Computed values

Crystal, Space group, Case, Method, Remark, Result, measured
Sn4S6SeTe, "Cm, #8", "substitutional indium on the tin site (InSn) (next to 5 S and 1 Te), 1 in 8", DD-RSH-CAM, -, calculated largest gap near EF 0.254 eV; calculated ε(lowest unoccupied) − ε(highest occupied) 0.000 eV; total magnetization of the cell 1 μB; highest spin magnetic moment among all atomic sites 0.490 μB, -
scandium gallium nitride (ScGaN2), "Cm, #8", -, hybrid DFT (HSE06), -, calculated largest gap near EF 3.012 eV; calculated ε(lowest unoccupied) − ε(highest occupied) 3.012 eV, -
beryllium phosphide (BeP2), "C2/c, #15", "substitutional rhodium on the phosphorus site (RhP) (site 1 of 5), 1 in 16", GW (G0W0@r2SCAN), -, calculated largest gap near EF 1.347 eV; calculated ε(lowest unoccupied) − ε(highest occupied) 1.347 eV, -
bismuth tantalum oxide (BiTaO4), "Pnc2, #30", "substitutional antimony on the bismuth site (SbBi), 1 in 4", evGW@r2SCAN, -, calculated largest gap near EF 4.497 eV; calculated ε(lowest unoccupied) − ε(highest occupied) 4.497 eV, undoped BiTaO4 (phase not stated): band gap = 2.6 eV
AgAlS2, P3m1, "Na substituting for Ag, 1 in 9", hybrid DFT (HSE06), -, calculated largest gap near EF 2.870 eV; calculated ε(lowest unoccupied) − ε(highest occupied) 2.870 eV, "undoped AgAlS2 (chalcopyrite, I-42d): band gap = 3.13 eV"
In2Al5AsSb6, "Imm2, #44", "neutral arsenic on the indium site (AsIn) (next to 2 As and 2 Sb), 28-atom cell", DD-r2SCANH, -, calculated largest gap near EF 0.597 eV; calculated ε(lowest unoccupied) − ε(highest occupied) 0.597 eV, -
Y6UO12, R-3, "neutral Li interstitial, 38-atom cell", DSH, doubtful, calculated largest gap near EF 3.735 eV, -
SnS2, R-3m, "Rh substituting for Sn (site 2 of 2), 1 in 12", DD-r2SCANH, -, calculated largest gap near EF 1.349 eV; calculated ε(lowest unoccupied) − ε(highest occupied) 0.596 eV; total magnetization of the cell 1 μB; highest spin magnetic moment among all atomic sites 0.138 μB, "undoped SnS2 (P-3m1): band gap = 2.2 eV (298 K, direct)"
cadmium arsenide (CdAs2), "Pna21, #33", "neutral cadmium vacancy (VCd), 24-atom cell", DFT (LDA), -, calculated largest gap near EF 0.715 eV; calculated ε(lowest unoccupied) − ε(highest occupied) 0.000 eV, undoped CdAs2 (I4122): band gap = 1.0 eV (298 K)
sodium cobalt selenide (Na6CoSe4), "P63mc, #186", "neutral selenium vacancy (VSe) (7-fold site), 44-atom cell", hybrid DFT (HSE06), "doubtful: the moment doesn't fit the electron count, so bands are partly filled on this k-mesh", calculated largest gap near EF 0.814 eV; calculated ε(lowest unoccupied) − ε(highest occupied) 0.000 eV; total magnetization of the cell 10.5 μB; highest spin magnetic moment among all atomic sites 2.531 μB, -
Sr2ZnAsBi, "P-1, #2", -, N12-SX, -, calculated largest gap near EF 0.539 eV; calculated ε(lowest unoccupied) − ε(highest occupied) 0.539 eV, -
hexagonal InGaO3, P63/mmc, "Ni substituting for In, 1 in 6", HSE12s, "doubtful: the run may have ended in a false, metastable or unconverged electronic or spin state", calculated largest gap near EF 1.935 eV; calculated ε(lowest unoccupied) − ε(highest occupied) 1.135 eV, "undoped InGaO3 (β-Ga2O3 type, C2/m): band gap = 3.3 eV (approximate)"